DFT results

When MgBeSn$_2$As$_4$ (space group No. 82) is calculated with r2SCAN+D3(BJ), the V/N is 24 Å³ per atom.

When TeAs$_2$ (space group No. 164) is calculated with r2SCAN50 (remark: doubtful), the computed width of the largest electronic gap close to E$_F$ is 1.265 eV and the computed E$_{LUMO}$ − E$_{HOMO}$ is 1.265 eV.